First-principles data

[r2SCAN+rVV10] TcSe3O4 (space group Pm): average Bader volume per Tc atom = 11.1 Å³, average Bader volume per Se atom = 25.8 Å³, average Bader volume per O atom = 17.2 Å³
[DFT-r2SCAN] Ca2Ir3PtGe4 (space group P-4m2): average Bader volume per Ca atom = 13.1 Å³, average Bader volume per Ir atom = 23.8 Å³, average Bader volume per Pt atom = 21.9 Å³, average Bader volume per Ge atom = 15.3 Å³
[DFT-r2SCAN] orthorhombic PdRhO4 (space group Fdd2): average Bader volume per Pd atom = 10.9 Å³, average Bader volume per Rh atom = 10.6 Å³, average Bader volume per O atom = 10.2 Å³
[DFT-r2SCAN] orthorhombic V3Cr3B4 (space group Amm2): average Bader volume per V atom = 9.1 Å³, average Bader volume per Cr atom = 9.5 Å³, average Bader volume per B atom = 9.2 Å³
[DFT-r2SCAN] tetragonal MnAl5 (space group I4/mcm): average Bader volume per Mn atom = 26.3 Å³, average Bader volume per Al atom = 14.3 Å³
[DFT-r2SCAN] hexagonal Sc4GaC2Sb (space group P-6m2): average Bader volume per Sc atom = 10.8 Å³, average Bader volume per Ga atom = 30.1 Å³, average Bader volume per C atom = 18.0 Å³, average Bader volume per Sb atom = 31.6 Å³
[r2SCAN+rVV10] orthorhombic Sr11InSb9 (space group Iba2): average Bader volume per Sr atom = 21.5 Å³, average Bader volume per In atom = 27.1 Å³, average Bader volume per Sb atom = 50.3 Å³
[DFT-r2SCAN] monoclinic ScZr6Fe2 (space group C2/m): average Bader volume per Sc atom = 13.3 Å³, average Bader volume per Zr atom = 20.7 Å³, average Bader volume per Fe atom = 22.9 Å³
[DFT-r2SCAN] tetragonal SrIrGeSi2 (space group I4mm): average Bader volume per Sr atom = 17.1 Å³, average Bader volume per Ir atom = 26.1 Å³, average Bader volume per Ge atom = 20.4 Å³, average Bader volume per Si atom = 15.3 Å³
[DFT-r2SCAN] monoclinic Mg4SnBi (space group C2/m): average Bader volume per Mg atom = 9.6 Å³, average Bader volume per Sn atom = 63.2 Å³, average Bader volume per Bi atom = 62.7 Å³
[DFT-r2SCAN] Y6AgIn2 (space group P42/mnm): average Bader volume per Y atom = 22.6 Å³, average Bader volume per Ag atom = 32.2 Å³, average Bader volume per In atom = 42.1 Å³
[DFT-r2SCAN] rhombohedral AlTa3(PO4)6 (space group R3): average Bader volume per Al atom = 3.2 Å³, average Bader volume per Ta atom = 8.8 Å³, average Bader volume per P atom = 2.7 Å³, average Bader volume per O atom = 16.2 Å³
[r2SCAN+U] triclinic YMgFe2O6 (space group P1): average Bader volume per Mg atom = 5.0 Å³, average Bader volume per Y atom = 11.7 Å³, average Bader volume per Fe atom = 7.2 Å³, average Bader volume per O atom = 12.4 Å³
[DFT-r2SCAN] tetragonal IrPtZn5 (space group P4/mmm): average Bader volume per Ir atom = 21.6 Å³, average Bader volume per Pt atom = 22.4 Å³, average Bader volume per Zn atom = 12.4 Å³
[DFT-r2SCAN] tetragonal SrMnRuP2 (space group I-4m2): average Bader volume per Sr atom = 18.5 Å³, average Bader volume per Mn atom = 11.4 Å³, average Bader volume per Ru atom = 17.9 Å³, average Bader volume per P atom = 21.9 Å³
[DFT-r2SCAN] hexagonal Sc10Sn3Bi3 (space group P-62m): average Bader volume per Sc atom = 14.8 Å³, average Bader volume per Sn atom = 39.0 Å³, average Bader volume per Bi atom = 38.9 Å³
[r2SCAN+rVV10] monoclinic Rb2SnAsH (space group P21/m): average Bader volume per Rb atom = 30.9 Å³, average Bader volume per Sn atom = 36.9 Å³, average Bader volume per As atom = 43.5 Å³, average Bader volume per H atom = 12.6 Å³
[DFT-r2SCAN] La2RuPd (space group Amm2): average Bader volume per La atom = 23.0 Å³, average Bader volume per Ru atom = 25.6 Å³, average Bader volume per Pd atom = 26.2 Å³
[DFT-r2SCAN] CoInTaS3 (space group P21/m): average Bader volume per Co atom = 11.3 Å³, average Bader volume per In atom = 27.1 Å³, average Bader volume per Ta atom = 12.3 Å³, average Bader volume per S atom = 23.7 Å³
[DFT-r2SCAN] D-type Tm2S3: average Bader volume per Tm atom = 14.5 Å³, average Bader volume per S atom = 28.2 Å³
[DFT-r2SCAN] orthorhombic ScZnGaAl (space group Pmmm): average Bader volume per Sc atom = 11.2 Å³, average Bader volume per Zn atom = 17.9 Å³, average Bader volume per Ga atom = 20.9 Å³, average Bader volume per Al atom = 16.3 Å³
[r2SCAN+rVV10] BaZnMnSe3 (space group Cmcm): average Bader volume per Ba atom = 26.6 Å³, average Bader volume per Zn atom = 13.0 Å³, average Bader volume per Mn atom = 12.9 Å³, average Bader volume per Se atom = 31.7 Å³
[DFT-r2SCAN] GdCoAl4Si2 (space group P4/mmm): average Bader volume per Gd atom = 17.9 Å³, average Bader volume per Co atom = 31.6 Å³, average Bader volume per Al atom = 7.8 Å³, average Bader volume per Si atom = 26.5 Å³
[DFT-r2SCAN] La2ZnScSe5 (space group Cmc21): average Bader volume per La atom = 22.2 Å³, average Bader volume per Zn atom = 13.5 Å³, average Bader volume per Sc atom = 11.2 Å³, average Bader volume per Se atom = 30.3 Å³